[DFT (r2SCAN)] In2Al4N5As [P3m1], neutral native Al interstitial, 48-atom simulation cell: largest shift of a host atom = 1.238 Å
[DFT (r2SCAN)] Cs2PdH4 [P42/mnm], neutral H vacancy (site 2 of 2), 28-atom cell: calculated widest gap near the Fermi level = 1.244 eV, calculated gap between filled and empty levels = 0.976 eV